Computed values

Al(CH₃)₂Cl adsorbed on the N(CH₃)₂-precovered (4.3 nm⁻²), Al/Sc-terminated Al₃Sc(111) surface, 1.16 nm² cell
functional: rev-vdW-DF2
remark: the surface itself rearranges; the layer rearranges into a higher form than its reference, and a lower one may exist; an adsorbed state may be short-lived
closest Cl(ads)–Sc(surf) contact: 2.66 Å
d(Al–C) in the adsorbate: 1.98 Å
d(Al–Cl) in the adsorbate: 2.27 Å